First-principles data

Within transition-state theory on rev-vdW-DF2//r²SCAN+rVV10 (no better than guessing on published processes), the initial uptake of Mo(CO)6 with no inhibitor on bare Mo(110) versus β-Si3N4(0001) with 6.0 Cl and 6.0 NH per nm² (precursor at 10 Pa) (remark: this method missed its lab check on sticking probabilities; first steps on ideal surfaces, not a film's selectivity; this approach missed its lab check on selectivity; uptake on Mo(110) may be too high) is found to have a log10 of the uptake rate on Mo(110) over that on chlorinated Si3N4 (150 °C) of 19.2, a log10 of the uptake rate on Mo(110) over that on chlorinated Si3N4 (250 °C) of 16.1 and a log10 of the uptake rate on Mo(110) over that on chlorinated Si3N4 (350 °C) of 14.0.